1. Mg2ZnHgSeTe3 [Aem2]: PBEsol+D3(BJ) (remark: doubtful: it includes the strain energy of another functional's geometry) excess enthalpy over a mechanical mixture of Pmm2 Mg2Hg2SeTe3 and Pmm2 Mg2Zn2SeTe3 -4.097 meV per atom